First-principles data

the reaction of Ti(NH₂)₂Cl₂ with NH₃ to form Ti(NH₂)₃Cl and HCl in the gas phase was studied in ωB97M-V//ωB97X-D3(BJ) (remark: this method missed its lab check on transition metals' reaction enthalpies), where its ΔHr(T = 298 K) equals 75.5 kJ mol⁻¹, its reaction free energy ΔG at 100 °C and 1 bar equals 79.0 kJ mol⁻¹, its reaction free energy ΔG at 200 °C and 1 bar equals 79.5 kJ mol⁻¹, its reaction free energy ΔG at 300 °C and 1 bar equals 79.6 kJ mol⁻¹ and its reaction free energy ΔG at 400 °C and 1 bar equals 79.5 kJ mol⁻¹.

gas-phase ligand exchange between W(CH₃)₆ and BH₃ to form WH(CH₃)₅ and BH₂CH₃ was studied in CCSD(T)//ωB97X-D3(BJ) (remark: not checked against measurements), where its ΔHr(T = 298 K) equals -52.5 kJ mol⁻¹.

Within r2SCAN-D4//ωB97X-D3(BJ), the gas-phase ligand exchange IrCl(CO)3 + Al(C2H5)3 → Ir(C2H5)(CO)3 + Al(C2H5)2Cl (remark: not checked against measurements) is found to have a ΔHr(T = 298 K) of -66.1 kJ mol⁻¹.

the gas-phase reaction Ir(hfac)(CO) + CH₄ → IrH(hfac)(CH₃)(CO) (hfac: hexafluoroacetylacetonate) was studied in r2SCAN-D4//ωB97X-D3(BJ) (remark: the same calculation in ωB97M-V missed its lab check on transition metals' reaction enthalpies), where its ΔHr(T = 298 K) equals -134.8 kJ mol⁻¹.